Calculations on the gas-phase dissociation TiCpH2⁻ → TiH2 + Cp⁻ with ωB97M-V//ωB97X-D3(BJ) (remark: not checked against measurements; unsure, as CCSD(T) disagrees) yield a fragmentation energy at 0 K of 3.24 eV.
With ωB97M-V//ωB97X-D3(BJ), we obtain for the gas-phase dissociation Si(CH2tBu)Cl3⁺ → SiCl3 + CH2tBu⁺ (rearranged) (remark: not checked against measurements) a fragmentation energy at 0 K of 0.50 eV.
With ωB97M-V//ωB97X-D3(BJ), we obtain for the unimolecular decomposition CFBr3⁻ → F⁻ + CBr3 in vacuum (remark: not checked against measurements) a fragmentation energy at 0 K of 2.48 eV.
With ωB97M-V//ωB97X-D3(BJ), we obtain for the unimolecular decomposition SFBr⁻ → F⁻ + SBr in vacuum (remark: not checked against measurements) a fragmentation energy at 0 K of 2.03 eV.
Calculations on the gas-phase dissociation tBu-amd⁻ → CH3CNC(CH3)3⁻ + NtBu (parent molecule: the neutral radical of the N,N'-di-tert-butylacetamidinato ligand) with ωB97M-V//ωB97X-D3(BJ) (remark: not checked against measurements) yield a fragmentation energy at 0 K of 4.46 eV.
With ωB97M-V//ωB97X-D3(BJ), we obtain for the gas-phase dissociation CF3CH=CF2⁺ → CF2CHCF2⁺ + F (parent molecule: 1,1,3,3,3-pentafluoropropene) (remark: not checked against measurements) a fragmentation energy at 0 K of 1.81 eV.
Calculations on the gas-phase dissociation GeF4⁺ → GeF3 + F⁺ with ωB97M-V//ωB97X-D3(BJ) (remark: not checked against measurements; unsure, as CCSD(T) disagrees) yield a fragmentation energy at 0 K of 7.94 eV.
With ωB97M-V//ωB97X-D3(BJ), we obtain for the gas-phase dissociation Pt(allyl)2⁺ → Pt(allyl) + allyl⁺ (remark: not checked against measurements) a fragmentation energy at 0 K of 4.58 eV.
With ωB97M-V//ωB97X-D3(BJ), we obtain for the gas-phase dissociation InMe2(CF3)⁺ → InMe(CF3)⁺ + CH3 (remark: not checked against measurements) a fragmentation energy at 0 K of 1.00 eV.
With ωB97M-V//ωB97X-D3(BJ), we obtain for the gas-phase reaction TaCl4(O2CH)⁻ → TaCl4⁻ + O2CH (remark: not checked against measurements; a ground state's spin is unsure) a fragmentation energy at 0 K of 4.92 eV.
With ωB97M-V//ωB97X-D3(BJ), we obtain for the gas-phase dissociation La(SiH3)Cl2⁺ → LaCl2⁺ + SiH3 (remark: not checked against measurements) a fragmentation energy at 0 K of 0.60 eV.
Calculations on the gas-phase dissociation SbHMe⁺ → SbH⁺ + CH3 with ωB97M-V//ωB97X-D3(BJ) (remark: not checked against measurements) yield a fragmentation energy at 0 K of 2.82 eV.